Computed values

Calculations on BaMn2Bi2 in I4/mmm, #139 with r²SCAN+rVV10 yield a shear modulus of 19 GPa and a Young's modulus of 50 GPa.
With DFT-r2SCAN, we obtain for BaMgO2 in P3_121, #152 a shear modulus of 43 GPa and a Young's modulus of 110 GPa.
With r²SCAN+rVV10, we obtain for Sc2GeS4 in P2_1/m, #11 a shear modulus of 38 GPa and a Young's modulus of 86 GPa.
Calculations on MgTaNb2 in Cmme, #67 with DFT-r2SCAN yield a shear modulus of 35 GPa and a Young's modulus of 95 GPa.
With DFT-r2SCAN, we obtain for Ba2CaO2I2 in I4/mmm, #139 a shear modulus of 21 GPa and a Young's modulus of 49 GPa.
With DFT-r2SCAN, we obtain for AcTc2Ge2 in I4/mmm, #139 a shear modulus of 33 GPa and a Young's modulus of 89 GPa.
With DFT-r2SCAN, we obtain for ordered Ge0.125Si0.875C in F-43m, #216 a shear modulus of 197 GPa and a Young's modulus of 456 GPa.
With r²SCAN+rVV10, we obtain for AcCdAsSe in Pmmn, #59 a shear modulus of 29 GPa and a Young's modulus of 75 GPa.
Calculations on ordered ZrCoGa1.5Al3.5 in Pmm2, #25 with DFT-r2SCAN yield a shear modulus of 82 GPa and a Young's modulus of 201 GPa.
With DFT-r2SCAN, we obtain for Co3Ni2Ga4Ge2 in Immm, #71 a shear modulus of 64 GPa and a Young's modulus of 169 GPa.
Calculations on Zr2AuN in Cmcm, #63 with DFT-r2SCAN yield a shear modulus of 84 GPa and a Young's modulus of 218 GPa.
With DFT-r2SCAN, we obtain for CuMoSBr in P6_3/m, #176 a shear modulus of 12 GPa and a Young's modulus of 31 GPa.
Calculations on Sc2MgC in P3m1, #156 with DFT-PBEsol yield a shear modulus of 34 GPa and a Young's modulus of 86 GPa.
With DFT-r2SCAN, we obtain for Y6IrO12 in R-3 a shear modulus of 72 GPa and a Young's modulus of 186 GPa.
Calculations on Cs2Au2TiTe4 in P4_2/mcm, #132 with r²SCAN+rVV10 yield a shear modulus of 14 GPa and a Young's modulus of 37 GPa.
With DFT-r2SCAN, we obtain for SrTa2O6 in P4_2/mnm, #136 a shear modulus of 65 GPa and a Young's modulus of 174 GPa.
Calculations on RhZnAl2 in Cmme, #67 with DFT-r2SCAN yield a shear modulus of 72 GPa and a Young's modulus of 187 GPa.
With DFT-r2SCAN, we obtain for Cs2Zr27Bi18N18 in P3m1, #156 a shear modulus of 18 GPa and a Young's modulus of 47 GPa.
Calculations on YCoSi in P4/nmm, #129 with DFT-r2SCAN yield a shear modulus of 61 GPa and a Young's modulus of 152 GPa.
Calculations on KLa3B24 in Im-3m, #229 with DFT-r2SCAN yield a shear modulus of 133 GPa and a Young's modulus of 316 GPa.
Calculations on ScTiNb2C3N in P2_1/m, #11 with DFT-r2SCAN yield a shear modulus of 201 GPa and a Young's modulus of 483 GPa.
With DFT-r2SCAN, we obtain for Ni3IrSe8 in R-3 a shear modulus of 58 GPa and a Young's modulus of 144 GPa.
With r²SCAN+U, we obtain for CsNiO2 in I-42d a shear modulus of 27 GPa and a Young's modulus of 71 GPa.
Calculations on Ca5Si3 in I4/mcm, #140 with DFT-r2SCAN yield a shear modulus of 31 GPa and a Young's modulus of 76 GPa.